{"compound": "TiMoSeTe3", "space_group": "P3m1", "system": "-4.5% uniaxial strain along [11-20]", "method": "rev-vdW-DF2", "a [Å]": 3.557, "c-axis lattice parameter [Å]": 13.91, "density ρ [g/cm³]": 6.826, "⟨d_NN⟩ [Å]": 2.678, "shortest Se–neighbor distance in the first coordination shell [Å]": 2.555, "distance from Se to its farthest first-shell neighbor [Å]": 2.601}
{"compound": "Nb₂LiKO₆", "space_group": "R32", "method": "DFT-PBEsol", "a [Å]": 5.476, "c-axis lattice parameter [Å]": 13.75, "density ρ [g/cm³]": 4.574, "⟨d_NN⟩ [Å]": 2.068, "shortest K–neighbor distance in the first coordination shell [Å]": 2.565, "distance from K to its farthest first-shell neighbor [Å]": 2.912}
{"compound": "Ba2NbSnO6", "space_group": "P4/mmm", "method": "DFT-PBEsol", "a [Å]": 4.148, "c-axis lattice parameter [Å]": 8.319, "density ρ [g/cm³]": 6.754, "⟨d_NN⟩ [Å]": 2.212, "shortest O–neighbor distance in the first coordination shell [Å]": 1.959}
{"compound": "GaInSeTe", "space_group": "Fmmm", "method": "DFT-r2SCAN", "a [Å]": 6.585, "cell length b [Å]": 11.76, "c-axis lattice parameter [Å]": 11.89, "density ρ [g/cm³]": 5.645, "⟨d_NN⟩ [Å]": 2.704, "shortest Ga–neighbor distance in the first coordination shell [Å]": 2.439}
{"compound": "FeSe", "system": "sheet", "method": "DFT-PBE", "remark": "doubtful", "a [Å]": 3.682, "⟨d_NN⟩ [Å]": 2.311, "height difference Δz between the highest and lowest atoms [Å]": 2.795, "shortest Se–neighbor distance in the first coordination shell [Å]": 2.311, "distance from Se to its farthest first-shell neighbor [Å]": 2.311}
{"compound": "HfGeSi2O8", "space_group": "Pmmm", "system": "at 10 GPa", "method": "DFT-r2SCAN", "a [Å]": 2.835, "cell length b [Å]": 6.212, "c-axis lattice parameter [Å]": 6.221, "density ρ [g/cm³]": 6.598, "⟨d_NN⟩ [Å]": 1.817, "shortest O–neighbor distance in the first coordination shell [Å]": 1.769}
{"compound": "Hf3Zr2C2N3", "space_group": "Cm", "system": "+3% biaxial strain in the (100) plane", "method": "DFT-PBE", "a [Å]": 10.73, "cell length b [Å]": 3.355, "c-axis lattice parameter [Å]": 8.230, "density ρ [g/cm³]": 10.20, "⟨d_NN⟩ [Å]": 2.291, "shortest Zr–neighbor distance in the first coordination shell [Å]": 2.327}
{"compound": "GaB₅N₄As₂", "space_group": "P3m1", "system": "4 GPa", "method": "rev-vdW-DF2", "a [Å]": 2.564, "c-axis lattice parameter [Å]": 22.43, "density ρ [g/cm³]": 4.288, "⟨d_NN⟩ [Å]": 1.744, "shortest As–neighbor distance in the first coordination shell [Å]": 2.235, "distance from As to its farthest first-shell neighbor [Å]": 2.564}